Computed values

According to r²SCAN, B1 MgO (gap: G0W0, wavelength: 589, thickness: 500) has a theoretical Kane energy at the minimum direct band gap of 12.32 eV.
According to a fit to the RPA's screening (on r²SCAN's bands), monoclinic barium titanium oxide (BaTi2O5) [C2, #5] has a range-separation parameter of 1.41 Å⁻¹.